- orthorhombic NbLiK2O4 in Amm2: r²SCAN ΔE_f -2.33 eV per atom
- triclinic Zn2(HPO3)2·5H2O in P-1: r²SCAN calculated density 2.38 g cm⁻³, E_compound − E_competing phases 9 meV per atom, cohesive energy (E_coh) 3.91 eV per atom
- monoclinic VNbBaO6 in Pc: r2SCAN, for one domain at 0 K absolute value of the piezoelectric charge constant d_33 along the c axis 3.8 pC/N
- Hg3SiTe2F6 in P-3m1: r2SCAN+D4 calculated density 7.09 g cm⁻³